Computed values

1. BaCaTi2O6 (P4mm), +1.5% biaxial strain in the (001) plane: DFT-PBE (remark: doubtful) electron effective mass 0.69 mₑ
2. Cs2CdZnO3 (Pc), (100) in-plane biaxial strain of +3%, no out-of-plane cell relaxation: DFT-PBEsol electron effective mass 0.17 mₑ
3. YSc2InN4 (R-3m), (10-10) biaxial strain, ε = -1%: DFT-PBEsol (remark: doubtful) electron effective mass 0.37 mₑ
4. Ba4Y2ScGaSe10 (Cm): DFT (r2SCAN) (remark: doubtful) electron effective mass 0.50 mₑ
5. GeSc2SeTe3 (Imm2): DFT (r2SCAN) electron effective mass 0.49 mₑ
6. cubic LaAlO3 (Pm-3m), +2.4% biaxial strain in the (001) plane: r2SCAN+rVV10 electron effective mass 0.53 mₑ
7. AlBN2 (P3m1), external pressure of 8 GPa: PBEsol+D3(BJ) electron effective mass 0.47 mₑ
8. NaAlTe2 (I4/mcm), ε_[100] = +1.5%, uniaxial: SCAN electron effective mass 0.31 mₑ